| Crystal | Space group | Case | Theory | Remark | Result |
|---|---|---|---|---|---|
| MoNb₂O₈ | P1 | Oᵢ center | r²SCAN with HSE06 band edges | - | number of unpaired electrons (q = +4) 0.00; number of unpaired electrons (q = +3) 1; number of unpaired electrons (q = +2) 0.00; number of unpaired electrons (q = +1) 1; number of unpaired electrons (q = 0) 0.00; number of unpaired electrons (q = -2) 0.00 |
| CuS₃Sb | R3̄ | W_Sb center | r²SCAN+rVV10 with HSE06 band edges | - | number of unpaired electrons (q = +1) 0.00; number of unpaired electrons (q = 0) 1 |
| wolframite-type MgMoO4 | P2/c | C on O's site, site 4g at 0.28 0.39 0.06 | r²SCAN with HSE06 band edges | further charges may be stable | number of unpaired electrons (q = +4) 0.00; number of unpaired electrons (q = +3) 1; number of unpaired electrons (q = +2) 0.00; number of unpaired electrons (q = +1) 1; number of unpaired electrons (q = 0) 0.00 |
| rocksalt magnesium sulfide | Fm3̄m | Vac_S center | r²SCAN with HSE06 band edges | further charges may be stable | number of unpaired electrons (q = +2) 0.00; number of unpaired electrons (q = +1) 1; number of unpaired electrons (q = 0) 0.00 |
| CdInPS | R3m | Mn_In center | r²SCAN+rVV10 with HSE06 band edges | further charges may be stable | number of unpaired electrons (q = 0) 4; number of unpaired electrons (q = -1) 5 |
| wurtzite gallium antimonide | P6₃mc | Sb_Ga center | r²SCAN+rVV10 with HSE06 band edges | further charges may be stable | number of unpaired electrons (q = +2) 0.00; number of unpaired electrons (q = +1) 1; number of unpaired electrons (q = 0) 0.00 |
| chalcopyrite silver aluminum sulfide | - | Si_Al center | r²SCAN with HSE06 band edges | - | number of unpaired electrons (q = +1) 0.00; number of unpaired electrons (q = 0) 1; number of unpaired electrons (q = -1) 0.00 |
| O₈Ti₃Zn₂ | P4₃32 | Hᵢ center | r²SCAN with HSE06 band edges | further charges may be stable | number of unpaired electrons (q = +1) 0.00; number of unpaired electrons (q = 0) 1 |
| dolomite-type B₂MgO₆Sn | - | Oᵢ center | r²SCAN with HSE06 band edges | further charges may be stable | number of unpaired electrons (q = +2) 0.00; number of unpaired electrons (q = +1) 1; number of unpaired electrons (q = 0) 0.00; number of unpaired electrons (q = -2) 0.00 |
| SSe₂ | C2 | Hᵢ center | r²SCAN+rVV10 with HSE06 band edges | - | number of unpaired electrons (q = +1) 0.00; number of unpaired electrons (q = 0) 1; number of unpaired electrons (q = -1) 0.00 |
| α-quartz-type GaAsO4 | P3121 | Si on As's site | r²SCAN with HSE06 band edges | further charges may be stable | number of unpaired electrons (q = 0) 1; number of unpaired electrons (q = -1) 0.00 |
| Ca₄O₉Ta₂ | P2₁/c | Ta_Ca center, 2d site at (0.5, 0, 0.5) | r²SCAN with HSE06 band edges | further charges may be stable | number of unpaired electrons (q = +3) 0.00; number of unpaired electrons (q = +2) 1; number of unpaired electrons (q = +1) 2; number of unpaired electrons (q = 0) 3 |